DFT results

Within DFT-r2SCAN, Zr3CS3 [P2_1/m] is found to have an interband ε2 (0.5 eV) of 12, an interband ε2 (0.75 eV) of 5.9, an interband ε2 (1 eV) of 13, an interband ε2 (1.25 eV) of 14, an interband ε2 (1.5 eV) of 16 and an interband ε2 (2 eV) of 7.0.